Computed values

compound  symmetry  case  theory  remark  isotropic hyperfine parameter a(⁶⁹Ga) [MHz]  b(⁶⁹Ga) (axial hf term, A∥ = a + 2b) [MHz]
wurtzite GaN  P63mc  Pt on Ga's site, charge +2, spin 1/2, about Cs symmetry, nucleus: Ga with 4 N at 1.92 to 2.01 Å, 3.28 Å from the atom with the most spin, mean of 2 alike  HSE06 hybrid DFT  the isotropic part lacks core polarization  14.4  2.69